When Sr2UNpS6 (P21/c) is calculated with r²SCAN+rVV10, the CBM effective mass is 2.60 m_0. When La2Mg15Al2 (R-3m) is calculated with r²SCAN, the formation energy from the elements is -0.09 eV/atom. We ran r²SCAN on Li₂P₂Se₆ (C2/m) and found that its principal component of the electric field gradient at the lithium site is 0.147 ×10²¹ V/m², its asymmetry parameter η of the Li EFG tensor is 0.20, its magnitude of e²qQ/h at the Li site is 0.142 MHz, its highest Li NQR frequency is 0.072 MHz, its principal component of the electric field gradient at the phosphorus site is -3.27 ×10²¹ V/m² and its asymmetry parameter η of the P EFG tensor is 0.64. We ran r²SCAN on AlGa₄Hf (P2₁/m) and found that its unscreened intraband plasma energy is 4.56 eV, its minimum unscreened plasma energy over polarizations is 3.87 eV, its lowest plasmon energy ħω_pl is 14.84 eV, its −ε′/ε″ (633 nm) is 0.13, its solar absorptance at zero transmittance is 31 % and its visible transmittance T_vis at a film thickness of 10 nm is 9 %. We ran r²SCAN+rVV10 on Bi₂MnSe₆Tl₃ (C2/m) and found that its per-atom electron population of the occupied Mn(3d) states is 5.3, its mean energy of the filled manganese 3d states measured from the Fermi level is -3.14 eV, its per-atom electron population of the occupied Se(4p) states is 4.6 and its mean energy of the filled selenium 4p states measured from the Fermi level is -2.52 eV. We ran r²SCAN on Cu₃Y₂Zn₄ (Fmmm) and found that its Drude plasma frequency is 4.29 eV, its Fermi velocity vF (rms) is 5.83 ×10⁵ m/s, its product of electrical resistivity ρ and carrier mean free path λ is 16.4 ×10⁻¹⁶ Ω m², its lowest free-carrier plasma energy is 3.63 eV, its largest principal value of ωp is 4.74 eV and its resistivity–mean free path product along the best axis is 13.9 ×10⁻¹⁶ Ω m². When Sr2HgSbAs (Cmc21) is calculated with r²SCAN shifted to the HSE06 gap + SOC, the calculated absorption onset relative to the band gap is 0.03 eV, the E_onset (direct absorption, α = 10/μm) is 1.64 eV, the linear absorption coefficient (direct transitions, 589 nm) is 15 per μm and the ideal solar cell efficiency for a 0.5 μm thick absorber with direct absorption only is 8.6 %. When C₂GaV₅ (Immm) is calculated with r²SCAN, the maximum ρλ over the transport axes is 29.3 ×10⁻¹⁶ Ω m². When In₅PtSr (P4/mmm) is calculated with r²SCAN, the bandwidth of hyperbolic dispersion is 0.00 eV and the interband ε2 averaged over 800–2500 nm is 43. We ran r²SCAN+U on NiO₆RhY₂ (C2/m) and found that its per-atom electron population of the occupied Y(4d) states is 1.2, its VBM-referenced center of mass of the occupied Y 4d partial DOS is -3.83 eV, its per-atom electron population of the occupied Ni(3d) states is 8.2, its VBM-referenced center of mass of the occupied Ni 3d partial DOS is -3.22 eV, its per-atom electron population of the occupied Rh(4d) states is 7.0 and its VBM-referenced center of mass of the occupied Rh 4d partial DOS is -3.26 eV. We ran r²SCAN+U+rVV10 on Br₁₂Cs₄MnSb₂ (R-3m) and found that its me* in the ab plane is 0.45 m_0 and its me* along c is 0.60 m_0. When MnS₆Ti₃ (R-3) is calculated with r²SCAN, the maximum ρλ over the transport axes is 80.7 ×10⁻¹⁶ Ω m² and the spin polarization P of the electric current is -65 %.